HSE06 predicts that ScAsO<sub>3</sub> (R3m, no. 160) has a computed minimum direct energy gap of 5.83 eV, a crystallographic density D<sub>x</sub> of 3.83 g/cm³ and a formation energy ΔE<sub>cp</sub> relative to the most competing phases of 28 meV/atom.
HSE06 gives CuAlGeS<sub>4</sub> (I-4, no. 82) a computed minimum direct energy gap of 3.08 eV.